Computed values

At the PBE+D3 level, a (11-20)-oriented surface of Al1 As3 Ga2 in P3m1 (6.0 Å film) (remark: doubtful: it includes the strain energy of another functional's geometry) shows a surface energy of 0.84 J/m2.